DFT results

1. BaMn$_2$Sn$_2$ [I4/mmm, #139], sheared by +2.25% between the [100] and [001] axes: HSE06 (remark: without LO-TO splitting) highest zone-center phonon frequency 187 cm⁻¹
2. KAg$_2$InCl$_6$ [R$\bar{3}$, #148]: PBEsol lowest optical phonon at the zone centre (negative if imaginary) 31.76 cm⁻¹, mean electronic relative permittivity 3.112, long-wavelength refractive index (mean over directions) 1.764
3. RuCo$_2$Ga [Fm$\bar{3}$m, #225], lattice parameters set to FeCo$_2$Ga values: SOGGA density of states within about 0.2 eV of the Fermi level 0.924 states/eV per atom, mean Fermi velocity 2.506 10⁵ m/s, spin polarisation near the Fermi level -32.70 %, largest spin moment on one atom 1.358 μB
4. ordered ZnS$_{0.25}$Se$_{0.75}$ [Cm, #8], ε$_{biax}$ = -0.5% in the (001) plane: TASK calculated band gap 2.99 eV
5. In3GaP3As [Amm2]: OFR2 formation energy -0.33 eV per atom
6. CsHgBiBr$_3$Cl$_3$ [P1, #1]: SOGGA (remark: doubtful: it includes the strain energy of another functional's geometry) formation energy -1.07 eV per atom
7. MgAu$_2$GeO$_4$ [I$\bar{4}$, #82], lattice parameters set to MgAg$_2$GeO$_4$ values: r2SCAN density of states within about 0.2 eV of the Fermi level 0.364 states/eV per atom
8. MgAu$_2$Al [P4/mmm, #123]: r2SCAN+SOC formation energy -0.49 eV per atom
9. ordered ZnSe$_{0.4}$Te$_{0.6}$ [I$\bar{4}$m2, #119]: TM hole mass (harmonic mean over directions) 0.245 m_e
10. PtSnSeS$_2$ [C2/m, #12], ε$_{biax}$ = -1.5% in the (010) plane: r2SCAN+rVV10 calculated smallest direct gap 1.372 eV
11. CdAt$_2$ [R$\bar{3}$m, #166], at 2 gigapascals: HSE06+D3 calculated band gap 2.07 eV
12. CsRbNaIrCl6 [F-43m, cubic]: MACE-MPA-0+D3(BJ) (machine-learned potential) elastic Debye temperature 212.5 K